First-principles data

compound & space group & system & functional & remark & E$_{vac}$ − E$_{F}$ [eV] \\
\hline
W$_{4}$Ti$_{3}$(0001) surface & #166 & slab thickness = 6.3 Å & WC & - & 3.93 \\
Al$_{2}$GaInN$_{4}$(010) surface & #12 & slab thickness = 6.0 Å & LDA & - & 5.01 \\
Ir$_{5}$Mo$_{4}$Mg(110) surface & #123 & slab thickness = 7.8 Å & r2SCAN+SOC & - & 4.67 \\
Ca2Pd6Si & R-3m & (0001) surface, 10.1 Å film & HISS & - & 4.35 \\
NiCo$_{3}$(111) surface & #221 & slab thickness = 10.0 Å & HSE & doubtful: the cells may be in different spin or electronic states, so their differences needn't come from the stated change & 4.62 \\
La3Ta2N6 & I4/mmm & (101) surface, 11.9 Å film & HISS & - & 2.18 \\
NiCo$_{2}$Ru(11$\bar{2}$0) surface & #160 & slab thickness = 6.3 Å & GGA-PBEsol & - & 4.61 \\
WSi$_{2}$C$_{3}$ & - & (010)-cut slab, around 14 Å in thickness, indices relative to the ordered structure's axes & HISS & - & 5.41 \\
Li2Ta3N5 & C2/m & (110) surface, 7.7 Å film & SG4 & - & 2.85 \\
In$_{2}$Hf(001) surface & #141 & slab thickness = 13.4 Å & GGA-PBEsol & - & 3.97 \\
Sn$_{2}$Ni$_{8}$Sb(001) surface & #71 & slab thickness = 5.5 Å & HSE & doubtful & 4.58 \\
RhFe$_{5}$ & - & (100)-cut slab, roughly 13 Å in thickness, outermost Fe sites occupied by Cu & HSE & - & 4.21 \\
Al$_{2}$GaMg$_{2}$(001) surface & #10 & slab thickness = 13.8 Å & r²SCAN & - & 4.22 \\
Ti$_{5}$GeSb$_{2}$(101) surface & #140 & slab thickness = 4.6 Å & BEEF-vdW & - & 4.37 \\
ordered InP$_{0.5}$As$_{0.5}$(110) surface & #123 & slab thickness = 11.1 Å & GGA-PBEsol & - & 4.66 \\
Ga$_{2}$NiSc(001) surface & #63 & slab thickness = 6.4 Å & HSE & - & 4.12 \\
Nb2VMo & Fm-3m & (110) surface, 11.2 Å film & GGA-PBEsol & - & 4.63 \\
PtIr$_{3}$(11$\bar{2}$0) surface & #166 & slab thickness = 4.1 Å & HSE03 & - & 4.72 \\
Bi$_{2}$Zr$_{6}$Mg(10$\bar{1}$0) surface & #189 & slab thickness = 6.7 Å & r2SCAN+SOC & - & 3.46 \\
Ta2W3Mo4 & P-3m1 & (11-20) surface, 4.5 Å film & SG4 & - & 4.42 \\
LaAu6 & C2/c & (001) surface, 8.9 Å film & r2SCAN+SOC & - & 4.82 \\
Nb$_{2}$ZrN(100) surface & #129 & slab thickness = 6.6 Å & GGA-PBEsol & - & 3.54 \\
Zn$_{5}$Ag$_{4}$(100) surface & #139 & slab thickness = 12.4 Å & OFR2 & - & 4.12 \\
RuPdZnGa & F-43m & (110) surface, 6.4 Å film & r²SCAN & - & 4.79 \\
Y6Rh5Cu & Cmmm & (010) surface, 21.5 Å film & r2SCAN+SOC & - & 3.44 \\
Al$_{4}$RhIr$_{2}$Ca(10$\bar{1}$0) surface & #166 & slab thickness = 6.1 Å & HSE & - & 3.06 \\
ZrInTe & I4/mmm & (100) surface, 8.0 Å film & r2SCAN+SOC & - & 4.40 \\
Pt$_{4}$Ta$_{3}$(110) surface & #139 & slab thickness = 7.1 Å & HSE & - & 4.83 \\
Mo$_{2}$Nb$_{2}$CN$_{3}$(110) surface & #10 & slab thickness = 5.1 Å & GGA-PBEsol & - & 3.77 \\
Rh$_{3}$Ir$_{4}$(101) surface & #139 & slab thickness = 8.0 Å & LDA & - & 4.78 \\
AlPdMg$_{4}$(100) surface & #97 & slab thickness = 13.4 Å & GGA-PBEsol & - & 3.52 \\
Ni$_{2}$TaHf$_{3}$(110) surface & #42 & slab thickness = 4.4 Å & r²SCAN & - & 3.86 \\